compound & system & method & remark & total energy relative to the wurtzite structure [meV per formula unit] \\
\hline
layered hexagonal (held flat) AlN with Zn on 12.5% of the cation sites and Sn on 12.5% of the cation sites & stress-free, one quasi-random Al36Zn6Sn6N48 cell & HSE06 on r²SCAN+rVV10 geometries & not checked against measurements & 271.1 \\
zinc blende AlN with As on 8.33% of the anion sites & stress-free, Al48N44As4 cell & HSE06 on r²SCAN+rVV10 geometries & not checked against measurements & 46.3 \\
Ga+Y co-substituted rocksalt AlN (cation-site fractions: 4.17% Ga, 4.17% Y) & stress-free, one quasi-random Al44Ga2Y2N48 cell & PBEsol & the same calculation in r2SCAN+rVV10 missed its lab check & 259.8 \\
zinc blende GaN with As on 2.08% of the anion sites & stress-free, Ga48N47As cell & PBEsol & not checked against measurements & 8.9 \\
planar-constrained hexagonal h-AlN with 16.7% of the cations replaced by Be and 16.7% by Ge & stress-free, one quasi-random Al32Be8Ge8N48 cell & LDA & not checked against measurements & 295.5 \\
zinc-blende GaN doped with 18.8% Mg on the cation sublattice and compensated by 6.25% vacancies on the N sublattice & stress-free, one quasi-random Ga39Mg9N45 cell & PBEsol & not checked against measurements & 35.8 \\
zinc blende GaN co-doped with 12.5% Mg and 4.17% Mo on the cation sites & stress-free, one quasi-random Ga40Mg6Mo2N48 cell & HSE06 on r²SCAN+rVV10 geometries & not checked against measurements & 22.6 \\
calcium-substituted bulk AlN in the graphite-like hexagonal phase (sheets held planar, 6.25% of cations substituted, compensated by removing 2.08% of the nitrogen) & stress-free, one quasi-random Al45Ca3N47 cell & HSE06 on r²SCAN+rVV10 geometries & not checked against measurements & 179.7 \\